First-principles data

- isolated neutral Mn–Tl atom pair, minimum-energy electronic state among those found: scalar-relativistic r2SCAN highest occupied orbital energy (2.2 Å apart) -4.09 eV, highest occupied orbital energy (2.4 Å apart) -3.80 eV, highest occupied orbital energy (2.6 Å apart) -3.56 eV
- alpha-quartz SiO2 in P3221, #154, (F_O + F_i) complex, ground-state structure at each charge state q: HSE06 (remark: the pair may not be bound; not checked against measurements) relaxation volume (charge -2, Fermi level at the valence band top) 21.7 Å³, relaxation volume (charge -2, Fermi level at the conduction band bottom) -11.9 Å³, slope of the formation energy with tensile biaxial strain in the (001) plane (charge -2, Fermi level at the valence band top) -83 meV/%, slope of the formation energy with tensile strain under uniaxial stress along [100] (charge -2, Fermi level at the valence band top, minimum over orientations) -43 meV/%, slope of the formation energy with tensile strain under uniaxial stress along [100] (charge -2, Fermi level at the valence band top, maximum over orientations) -33 meV/%
- gaseous Pt(CH3)2(CO)2: PBE0-D3(BJ) dipole moment 0.98 D, HOMO energy -7.71 eV, computed HOMO-LUMO gap 5.66 eV, zero-point energy 236.0 kJ/mol, standard entropy at 298 K 414 J/(mol K)
- clean (001)-oriented C54 TiSi2 surface, intact adsorbed RuO4, coverage = 0.64/nm2: r2SCAN on r2SCAN+rVV10 geometries (remark: the thin slab distorts; the surface is metastable, as it has a lower form; partly dissociated, with a bond stretched by over 18%; at best metastable, as a reacted form is lower; a bond of the surface opens) work function with the adsorbate 4.46 eV
- perovskite-phase SrTiO3 with Hf occupying 1 of the Ti sites in 4 formula units, (111) film clamped to the lattice of SrRuO3, space group P1, pseudocubic axes a ≤ b ≤ c, single domain at 0 K and fixed strain: r2SCAN+rVV10 with PBEsol's Born charges and ε∞ (remark: this method missed its lab check; a very soft mode makes the permittivity uncertain normal to the film; functionals disagree over twofold along one direction; for one orientation of the dopants; the cell is polar, so this may be a frozen ferroelectric's response; omits the quantum motion that keeps real SrTiO3 non-polar) lowest principal static permittivity 54.1, middle principal static permittivity 351, highest principal static permittivity 770
- gas-phase reaction AlMe2(OiPr) + H2O → AlMe(OH)(OiPr) + CH4: PBE0-D3(BJ) magnitude of the transition state's imaginary frequency 1207 cm-1, O-H distance in the transition state (breaking bond) 1.189 Å, Al-C distance in the transition state (breaking bond) 2.126 Å, C-H distance in the transition state (forming bond) 1.483 Å, Al-O distance in the transition state (forming bond) 1.866 Å
- AlCl3 on a GaN(0001) slab with 75% as many F as top Ga atoms, adsorbed as the whole molecule, 0.95 per square nanometre: rev-vdW-DF2//r2SCAN+rVV10 (remark: not checked against measurements; partly dissociated, with a bond stretched by over 18%; the slab has an unscreened polarization field; counts from the monomer, though the vapour can be largely dimers; at best metastable, as a reacted form is lower in r2SCAN+rVV10; a bond of the surface opens) adsorption energy (negative if bound) -3.12 eV
- the aqueous reaction CH3C(O)OOH + H16OSi10 (SMILES O[SiH]1[SiH]2[SiH2][SiH]3[SiH2][SiH]([SiH2]2)[SiH2][SiH]1[SiH2]3) → CH3COOH + H16O2Si10 (SMILES O[Si]1(O)[SiH]2[SiH2][SiH]3[SiH2][SiH]([SiH2]2)[SiH2][SiH]1[SiH2]3), undissociated molecules at 1 mol/L in pure water, no explicit solvent: r2SCAN-D4/SMD//B3LYP-D4 (remark: checked against only a few measurements) Gibbs energy of reaction at 25 °C -422.1 kJ/mol
- amorphous Si3N4 surface with 4.3 NH2 nm⁻² and 4.3 NH nm⁻², reaction Mo(C6H6)2 → Mo(C6H6)* + C6H6 at a full inhibitor layer of acetic acid (bound by AcOH + NH2* → C2H3O2* + NH3; 4.3 per nm²), surface cell area 1.16 nm²: optB88-vdW//r2SCAN+rVV10 (remark: not checked against measurements; a structure isn't fully relaxed; from a constrained structure, not a true saddle; its edge-sharing tetrahedra may be unusually reactive; one patch of a glass that a learned potential made; the slab has a lower form; the true top may be higher) transition-state energy (relative to the separated reactants) 0.37 eV, shift of the transition-state energy by the inhibitor (inhibited less uninhibited surface, each at its best site) -0.65 eV
- one Cd atom on a perfect, vacancy-free 1H-MoTe2 ML sheet (freestanding): rev-vdW-DF2 on r2SCAN+rVV10 geometries (remark: not checked against measurements; assumes that the spin changes freely) barrier to pass through the sheet from where it lands 3.06 eV
- HfO2:Ca (Pca2₁, 3.12% cation-site substitution, 1.56% of O sites vacant for charge balance), (111) layer under equibiaxial strain of +2%, one Hf31CaO63 special quasi-random cell, domain-wall-free polarization reversal through the tetragonal phase: r2SCAN+rVV10 (remark: the tetragonal structure is no minimum here, so the path may pass by others) volume per cation site (at the transition state) 33.70 Å³, computed band gap (at the transition state) 4.53 eV
- aqueous-phase reaction SiH2(OH)-Si(SiH3)(GeH3)2 + HF2⁻ (Si–Si cleavage, SiGe cluster model), 3 added explicit waters, c(etchant) = 1 mol/L, along the associative path: ωB97M-V/SMD//B3LYP-D4 (remark: this method missed its lab check) Gibbs energy of the product complex relative to the separated reactants (25 °C) -96.8 kJ/mol
- gaseous Mo(PMe3)2⁺, sextet, cation of: bis(trimethylphosphine)molybdenum: ωB97X-D3(BJ) Mo-P distance (center to ligand) 2.568 Å, P-Mo-P angle 180 degrees
- cleavage of the Si–Si bond in the Si cluster model Si(OH)3-SiH3 by aqueous OH⁻, 3 added explicit waters, c(etchant) = 1 mol/L, along the associative path: DLPNO-CCSD(T)/CBS//B3LYP-D4 plus ωB97M-V/SMD solvation (remark: this method missed its lab check) Gibbs energy barrier at 25 °C (largest rise from the reactants or any minimum reached first) 51.3 kJ/mol, log10 of the Eyring rate per bond in s⁻¹ (25 °C, 1 mol/L of etchant) 3.8
- rock-salt TiC, V_C center: PBEsol (remark: not checked against measurements) relaxation volume 0.6 Å³, slope of the formation energy with tensile biaxial strain in the (001) plane -16 meV/%, slope of the formation energy with tensile strain under uniaxial stress along [100] -7 meV/%
- interstitial H at the Σ5 (310)[001] symmetric tilt grain boundary in θ-CuAl2, most stable site, one solute atom per 0.91 nm²: r2SCAN shortest H-Al distance from the solute 1.71 Å, Bader charge of the H solute -0.90 e, Voronoi volume of the H solute 12.0 Å³